First-principles data

[r2SCAN+rVV10] (001)-oriented polar orthorhombic Hf0.5Zr0.5O2 (space group Pca2_1) between short-circuited oxygen-terminated IrO2(100) electrodes, 8 cation planes thick, ordered alloy, rutile IrO2 strained to fit the film, abrupt single-domain model, polarization counted from cubic fluorite, with 1/2 O added for each outermost cation at its top interface, polarized toward the top interface, reached by spontaneous reversal from the opposite polarity, at the interface that the polarization points away from (remark: not checked against measurements; the film reconstructed here): interfacial separation (outermost film cations to first electrode plane) = 1.77 Å, buckling Δz of the first electrode plane = 0.42 Å, area-normalized Bader charge of the adjacent half-electrode = -0.48 e/nm², mean Bader charge q_Bader of the film's outermost O = -1.07 e, maximum height of the film's O atoms above its outermost cation plane = 1.54 Å
[optB88-vdW//rev-vdW-DF2] the reaction H2* → 2 H* on Rh(211) precovered with 2.2 (EtCp) per nm², 1.78 nm² cell (remark: not checked against measurements; it may split as it lands; the search may have missed a lower arrangement of the layer): ΔE_r (each adsorbed species calculated separately) = -0.74 eV
[rev-vdW-DF2] Ir(111) + 1/4 ML O (fcc hollows, 2×2), band of the skeletal bend at C bonded to three C and Ru (mixed with the Ru-C stretch of CH bonded to two C and Ru; the 4th highest in wavenumber of 4 such; one mode per cell) at the reacting site after the step Ru(EtCp)2 → C14H17Ru* + H* (Ru(EtCp)2 dissociates at a C-H bond of an ethyl's CH3), 1.0 nm² cell (remark: not checked against measurements; the product may have lower forms): I_IR per cell (E ⊥ surface) = 0.2 km/mol
[r2SCAN ΔSCF] monoclinic gallium(III) oxide, C_O–Be_Ga center, charge +1, on the O site with 3 Ga at 1.84 to 1.94 Å and the Ga site with 4 O at 1.84 to 1.87 Å, atom: Be with 2 O at 1.52 to 1.55 Å and 1 C at 1.68 Å, part of the defect (remark: such values missed their lab check, which had only other elements): Be 1s core-level shift with respect to Be_Ga in the -1 charge state = -0.12 eV
[rev-vdW-DF2] a 3-atom Ru cluster on bare rutile TiO2(110), lowest form found, unreacted with the surface (remark: the same calculation in r2SCAN+rVV10 missed its lab check; the intact adatom is only metastable; depends on the slab's thickness): E_b/n relative to isolated adatoms (positive = attractive) = 1.12 eV, E_detach (one atom to an isolated adatom) = 1.43 eV
[HSE06 (partly with r2SCAN force constants) + T-matrix and Boltzmann transport] bixbyite indium(III) oxide, Mo_In center, C2-symmetric In site, charge +2, 1 unpaired electron, no free-carrier scattering, 1e20 defects/cm³ (remark: the same calculation in r2SCAN missed its lab check on dopants that give free carriers; the defect's scattering is probably a little low; leaves out scattering by the defect's spin or reorientation): lattice thermal conductivity at room temperature with defect scattering from force-constant changes only = 11.4 W/m·K
[HSE06 ΔSCF] monoclinic HfO2(001) on amorphous SiO2, O atom (bonded to 1 H at 0.97 Å and 2 Si at 1.71 to 1.76 Å; bonded to the added H; 2.4 Å into the amorphous SiO2 from the interface) at interstitial H (charge +1; 3.3 Å into the amorphous SiO2 from the interface) in a stack (remark: atoms' shifts narrowly missed their lab check; one small model of the interface): E_B(O 1s, with defect) − E_B(O 1s, same atom without defect) = 4.06 eV
[r²SCAN] amorphous In-Ga-Zn-O (In:Ga:Zn = 2:1:2), O atom (bonded to 2 In and 1 Ga; 3.35 Å from the defect) at an O vacancy (charge 0; the missing O was bonded to 1 In and 3 Zn; nearest metals Zn at 1.5 Å, In at 1.9 Å, Zn at 2.3 Å, Zn at 2.5 Å and Zn at 3.7 Å) (remark: not checked against measurements; a learned potential made the glass; with the core hole its sign may differ): initial-state contribution to the O 1s binding energy shift from the average over O atoms in the defect-free film = -0.06 eV, defect-induced initial-state shift in the O 1s binding energy of the same atom = 0.11 eV
[PBEsol on HSE06 geometries] baddeleyite-type hafnia, Ti_Hf–C_O center, charge -1, spin 1/2, on the O site with 4 Hf at a mean 2.20 Å, about C1 symmetry, nucleus: O with 1 Ti at 2.02 Å and 2 Hf at 2.04 to 2.10 Å, 2.73 Å from the atom with the most spin (remark: this charge is never the stable one): ¹⁷O hyperfine coupling (A_xx + A_yy + A_zz)/3 = -5.68 MHz, anisotropic ¹⁷O hyperfine coupling constant b (A∥ = a + 2b) = -2.62 MHz, nuclear quadrupole coupling constant of ¹⁷O = -1.13 MHz, N↑ − N↓ in the atom's Voronoi cell = 0.016 electrons
[harmonic transition-state theory on rev-vdW-DF2] CNH* → CN* + H* on Si-terminated HfSi(210) (b < c < a) (remark: this method missed its lab check on barriers): log10 of the rate constant of the forward reaction in s⁻¹ at 200 °C = 4.6, log10 of the rate constant of the forward reaction in s⁻¹ at 300 °C = 6.2, log10 of the rate constant of the forward reaction in s⁻¹ at 400 °C = 7.3, log10 of the reverse rate constant in s⁻¹ at 300 °C, per site at unit coverages = 4.7
[r2SCAN+rVV10] InP(110) + 1.4 Cl/nm² (adsorbed on the bare surface), 1.47 nm² cell (remark: a rebuilt layer, which a real surface needn't reach): ⟨q_Bader⟩ after modification, surface In coordinated by 1 added Cl = 1.01 e
[DLPNO-CCSD(T)/CBS//B3LYP-D4 plus ωB97M-V/SMD solvation] Si–N bond cleavage in SiF3-NHCH3 (a cluster model of SiCN) by OH⁻ in aqueous solution, 3 further explicit waters, etchant at 1 mol/L, an alternative to the lowest path found, associative path (remark: this method missed its lab check; ωB97M-V's Si-N barriers are far below those from measured etch rates): effective activation Gibbs energy at 25 °C (maximum rise above the lowest preceding minimum, reactants included) = 44.0 kJ/mol
[HISS] O interstitial near the amorphous HfO2/amorphous InGaZnO4 interface, 0.7 Å into the amorphous InGaZnO4 from interface 1, bonded to 1 In + 1 O at charge +1, bonded to 1 Ga + 1 In + 1 Zn at charge -2 (remark: one site in one model; shallow levels aren't counted; includes a wider rearrangement of the stack; the defect moves or rebonds away from this site; its depth differs with its charge): stable charge state at the VBM of amorphous InGaZnO4 = 1 e, charge state of lowest formation energy at the conduction band minimum of amorphous InGaZnO4 = -2 e
[GGA-PBEsol] H-covered Si(111), band of the Ge-H stretch of GeH bonded to three Si (2 modes per cell) at the reacting site before the step H* + H* → H2(g) (at two neighbouring top atoms (Ge-H and Ge-H)), 1.2 nm² cell: ω_harm (intensity-weighted mean) = 2006 1/cm
[r2SCAN on r2SCAN+rVV10 geometries] (0001)-oriented hexagonal La2O3 with a hydroxylated surface carrying 10.0 OH sites per nm², N atom (in C9H24HfN3; bonded to 2 C and Hf; accepting an H bond from O; one of 3 alike) of the adsorbed product of the step O-H* + Hf(NEtMe)4 → O-Hf(NEtMe)3* + HNEtMe, coverage 0.83 per nm² (remark: one of several forms of this termination; the surface is metastable, as it has a lower form; the product may have lower forms): Bader atomic charge q(N) in the electronic ground state = -1.30 e, range (max − min) of N 1s shifts over like atoms in the initial-state approximation = 0.25 eV
[HSE06+D3(BJ)//r2SCAN+rVV10] a single Ti adatom on bare α-Al2O3(0001) (remark: the same calculation in r2SCAN+rVV10 missed its lab check on metal adatoms): adatom binding energy relative to the free atom (negative = bound) = -3.369 eV